Simulation summary

| compound | symmetry | system | method | mean nearest-neighbour distance [Å] | d_min(Ba–first shell) [Å] | distance from Ba to its farthest first-shell neighbor [Å] |
|---|---|---|---|---|---|---|
| tetragonal barium strontium hafnium oxide BaSrHf2O6 | P4/mmm | +2% biaxial strain parallel to (100), zero out-of-plane strain | DFT-PBEsol | 2.252 | 2.946 | 3.010 |